Calculated properties

HSE06-D3//r2SCAN+rVV10 gives BF3 adsorbed on the hydrogen-terminated Si0.5Ge0.5(100) surface with a (2×1) dimer reconstruction and a single H on each dimer atom (coverage 0.82 per nm², intact) (remark: not checked against measurements; one random arrangement of the alloy) an E_slab+ads − E_slab − E_ads,free of -0.20 eV.
HSE06-D3//r2SCAN+rVV10 predicts that Zr(NEt2)4 adsorbed on α-cristobalite SiO2(101) with 4.9 single silanols per nm² (coverage 0.61 per nm², intact) (remark: the same calculation in r2SCAN+rVV10 missed its lab check; at best metastable, as a reacted form is lower in r2SCAN+rVV10) has an E_slab+ads − E_slab − E_ads,free of -1.20 eV.